Simulation summary

- Na4LiI5 (space group R-3m): LDA (remark: doubtful: it includes the strain energy of another functional's geometry) energy of formation -1.51 eV per atom
- ScRu2RhB2 (space group #65): HSE06 (remark: doubtful: it includes the strain energy of another functional's geometry) energy of formation -0.70 eV per atom
- Na2In2OSe3 (space group #5): MACE-MPA-0+D3(BJ) (machine-learned potential) energy of formation -1.03 eV per atom
- Ti3TaGe2 (space group #164): PET-MAD-S 1.6 (machine-learned potential) energy of formation -0.56 eV per atom
- Zr2Pd2LiAg (space group #38): BEEF-vdW energy of formation -0.36 eV per atom
- YCuAl2 (space group #63): HSE06 (remark: doubtful: it includes the strain energy of another functional's geometry) energy of formation -0.49 eV per atom
- Y2NiPtC (space group #123): optB86b-vdW energy of formation -0.73 eV per atom
- Mg2Y2Cu2As3P (space group #8): HSE06 energy of formation -1.02 eV per atom
- La2Lu2PSbBi2 (space group #10): r2SCAN energy of formation -1.25 eV per atom
- CaLi2As2 (space group #164): HSE06 (remark: doubtful: it includes the strain energy of another functional's geometry) energy of formation -0.60 eV per atom
- Rb2LiZrOF5 (space group #107): AM05 energy of formation -3.19 eV per atom
- PbZnSnTe3 (space group #44): LDA (remark: doubtful: it includes the strain energy of another functional's geometry) energy of formation -0.22 eV per atom
- strontium nitride bromide (space group #160): r2SCAN energy of formation -1.56 eV per atom
- Zn4S2SeTe (space group #38): PBEsol+D3(BJ) energy of formation -0.59 eV per atom
- In4GaAs4Sb (space group #160): r²SCAN+D4 (remark: doubtful: it includes the strain energy of another functional's geometry) energy of formation -0.31 eV per atom
- ZnSiAsP (space group #24): SOGGA (remark: doubtful: it includes the strain energy of another functional's geometry) energy of formation -0.20 eV per atom
- Ga5P4As (space group #160): r2SCAN energy of formation -0.51 eV per atom
- NaSrAlF6 (space group #149): HSE06 energy of formation -3.69 eV per atom
- K2RuO2Cl4 (space group #139): r²SCAN+D3(BJ) energy of formation -1.45 eV per atom
- CuNiSn (space group P4/nmm): LDA (remark: doubtful: it includes the strain energy of another functional's geometry) energy of formation -0.05 eV per atom
- KLi2SbS4 (space group #121): PBEsol energy of formation -0.89 eV per atom
- Hg3Cd2Se5 (space group #160): r2SCAN energy of formation -0.46 eV per atom
- Nb2CrMn (space group #225): PBEsol energy of formation -0.05 eV per atom
- Sc4Se3S (space group #221): r²SCAN-L energy of formation -1.75 eV per atom